Computed values

| Compound | Case | Theory | Remark | Result |
|---|---|---|---|---|
| amorphous Ga-Zn oxide (Ga:Zn = 2:1) | O atom (bonded to 2 Ga and 1 Zn; 3.12 Å from the defect) at an O vacancy (charge +2; the missing O was bonded to 2 Ga and 2 Zn; nearest metals Ga at 2.1 Å, Zn at 2.2 Å, Ga at 2.4 Å, Ga at 3.5 Å and Zn at 3.5 Å) | LAK on r2SCAN geometries | such values missed their lab check; a learned potential made the glass; includes a lasting rearrangement of the glass | quadrupole coupling C_Q of ¹⁷O 4.95 MHz |
| amorphous oxide with a metal composition of In:Ga:Zn = 1:2:1 | O atom (bonded to 1 In, 1 Ga and 2 Zn; to 1 In, 1 Ga and 1 Zn without the defect; 3.97 Å from the defect) at interstitial H (charge -1; as H on metal; nearest metals Ga at 1.6 Å, Zn at 2.2 Å, Zn at 2.6 Å, Ga at 3.1 Å and Ga at 3.2 Å) | DFT-r2SCAN | such values missed their lab check; a learned potential made the glass; usually not the lowest form at this charge; includes a lasting rearrangement of the glass | quadrupole coupling C_Q of ¹⁷O 4.75 MHz; field-gradient asymmetry η 0.52 |
| low-density a-InGaZnO4 (ρ = 5.24 g/cm³) | O atom (bonded to 2 In and 1 Zn; 3.86 Å from the defect) at an O vacancy (charge +2; the missing O was bonded to 1 In, 1 Ga and 1 Zn; nearest metals Ga at 2.4 Å, In at 2.5 Å, Zn at 2.6 Å, Ga at 2.8 Å and Zn at 3.3 Å) | LAK on r2SCAN geometries | such values missed their lab check; a learned potential made the glass | quadrupole coupling C_Q of ¹⁷O 5.11 MHz |
| a-InZnO (In:Zn = 1:3) | O atom (bonded to 1 In and 3 Zn; 2.86 Å from the defect) at interstitial H (charge -1; as H on metal; nearest metals Zn at 1.5 Å, Zn at 1.8 Å, Zn at 2.1 Å, Zn at 2.7 Å and Zn at 3.1 Å) | HSE06 on r2SCAN geometries | such values missed their lab check; a learned potential made the glass; usually not the lowest form at this charge | quadrupole coupling C_Q of ¹⁷O -2.12 MHz |